{"formula": "β-Si3N4", "sg": "P63/m", "case": "vacancy of N, charge +2, spin 1/2, on the N site with 3 Si at a mean 1.73 Å, about Cs symmetry, nucleus: N with 3 Si at 1.68 to 1.76 Å, 1.68 Å from the atom with the most spin, mean of 4 alike", "xc": "DFT-HSE06", "remark": "this charge is never the stable one", "a_iso(¹⁴N) [MHz]": 4.46, "¹⁴N anisotropic hyperfine constant b (A∥ = a + 2b) [MHz]": 1.20, "¹⁴N NQCC [MHz]": -2.19, "nuclear quadrupole coupling asymmetry η": 0.26, "∫(ρ↑ − ρ↓) dV over the atom's Voronoi cell [electrons]": 0.022, "Ns↑ − Ns↓ in the atom's PAW sphere [electrons]": 0.002}